[r²SCAN ΔSCF] amorphous In-Ga-Zn oxide (In:Ga:Zn = 1:3:6), Ga atom (neighbours O at 1.82, 1.84, 1.85 and 1.91 Å; nearest metal Ga at 3.02 Å), defect-free, quenched sample 8 (remark: not checked against measurements; a learned potential made the glass): core-level Ga 2p binding-energy shift (relative to its element's mean in the defect-free film) = 0.02 eV
[HSE06 ΔSCF on r²SCAN geometries] Ga-Zn-O in the amorphous phase (Ga:Zn at. ratio 1:1), Ga atom (with a share of the trapped electrons; neighbours O at 1.86, 1.87 and 1.92 Å; nearest metal Ga at 2.63 Å; 1.62 Å from the defect) at an O vacancy (charge 0; the missing O was bonded to 2 Ga and 1 Zn; nearest metals Ga at 1.5 Å, Ga at 1.6 Å, Zn at 2.3 Å, Zn at 3.3 Å and Ga at 3.6 Å) (remark: not checked against measurements; a learned potential made the glass): core-level Ga 2p binding-energy shift (relative to its element's mean in the defect-free film) = -0.36 eV
[r²SCAN ΔSCF] amorphous InGaZnO_x (In/Ga/Zn molar ratio 1/3/2), Ga atom (with a share of the trapped electrons; neighbours O at 1.87, 2.02 and 2.03 Å; nearest metal Zn at 2.43 Å; 2.48 Å from the defect) at interstitial H (charge -1; as a hydroxyl; nearest metals Ga at 2.5 Å, Zn at 2.5 Å, Zn at 2.6 Å, Ga at 2.7 Å and In at 2.9 Å) (remark: not checked against measurements; a learned potential made the glass; metals trap two of the electrons, and in HSE06 such forms are almost never as stable as charge +1; includes a lasting rearrangement of the glass; without the cell's charged background, about 0.2 eV higher per unit of positive charge): core-level Ga 2p binding-energy shift (relative to its element's mean in the defect-free film) = -0.60 eV
[HSE06 ΔSCF on r²SCAN geometries] amorphous form of Ga₂O₃, Ga atom (neighbours O at 1.86, 1.96, 1.98 and 2.14 Å; H at 1.62 Å; nearest metal Ga at 3.07 Å; 1.62 Å from the defect) at interstitial H (charge -1; as H on metal; nearest metals Ga at 1.6 Å, Ga at 1.9 Å, Ga at 2.9 Å, Ga at 3.0 Å and Ga at 3.4 Å) (remark: not checked against measurements; a learned potential made the glass; usually not the lowest form at this charge; includes a lasting rearrangement of the glass; without the cell's charged background, about 0.2 eV higher per unit of positive charge): core-level Ga 2p binding-energy shift (relative to its element's mean in the defect-free film) = -0.37 eV